Calculated properties

| crystal | space group | case | functional | result |
|---|---|---|---|---|
| TaTi2S4Se2 | P3m1 | - | rev-vdW-DF2 | density 5.069 g/cm³; mean distance to the nearest neighbour 2.498 Å; lattice constant a 3.372 Å; lattice constant c 18.72 Å; mean distance from the Ti site to its 6 nearest neighbours 2.452 Å |
| K2TaAlO6 | Fm-3m | -4.5% uniaxial strain along [001] | DFT-r2SCAN | density 5.454 g/cm³; mean distance to the nearest neighbour 2.056 Å; shortest distance from K to its first shell of neighbours 2.716 Å; longest distance from K to its first shell of neighbours 2.793 Å; mean transverse strain 1.141 % |
| CrPt4CoP | P4/mmm | - | DFT-r2SCAN | density 14.98 g/cm³; mean distance to the nearest neighbour 2.524 Å; lattice constant a 3.883 Å; lattice constant c 6.781 Å; mean distance from the Co site to its 12 nearest neighbours 2.727 Å |
| Ni3Ga | I4/mmm | - | DFT-PBEsol | density 9.221 g/cm³; mean distance to the nearest neighbour 2.472 Å; lattice constant a 3.632 Å; lattice constant c 6.710 Å; mean distance from the Ni site to its 14 nearest neighbours 2.626 Å |
| MnPtFe6 | P-6m2 | - | DFT-r2SCAN | density 9.299 g/cm³; mean distance to the nearest neighbour 2.563 Å; lattice constant a 5.244 Å; lattice constant c 4.387 Å; mean distance from the Mn site to its 12 nearest neighbours 2.647 Å |
| Nb2W2CN2 | P1 | - | DFT-r2SCAN | density 12.14 g/cm³; mean distance to the nearest neighbour 2.126 Å; lattice constant a 5.284 Å; lattice constant b 5.304 Å; lattice constant c 6.130 Å |
| Be2HgSe3 | Cc | - | DFT-HSE06 | density 6.174 g/cm³; mean distance to the nearest neighbour 2.291 Å; lattice constant a 6.677 Å; lattice constant b 11.67 Å; lattice constant c 6.619 Å; β of the conventional cell 108.2 ° |
| Ti2H3Br3 | Amm2 | - | rev-vdW-DF2 | density 3.202 g/cm³; mean distance to the nearest neighbour 2.114 Å; lattice constant a 5.326 Å; lattice constant b 8.137 Å; lattice constant c 8.100 Å; mean distance from the H site to its 2 nearest neighbours 1.870 Å |